Calculated properties

ScIr2Pb (Fm-3m) | DFT-r2SCAN | N(E) within ~0.2 eV of EF 0.301 states/eV per atom | average Fermi velocity 5.797 10⁵ m/s | spin polarisation in the vicinity of the Fermi level 78.41 % | maximum site-projected spin moment 0.546 μB
niobium vanadium carbide (NbVC) (P4/nmm, no. 129) | PET-MAD-S 1.6 (machine-learned potential) | volume per atom 12.2 Å³ per atom